| crystal | system | method | tensile surface stress averaged over directions [N/m] |
|---|---|---|---|
| R-Nb2O5 | (311) face, outermost layer a half-occupied layer of O, subsurface a half-occupied layer of Nb, a half-occupied layer of O and O | r²SCAN | -1.0 |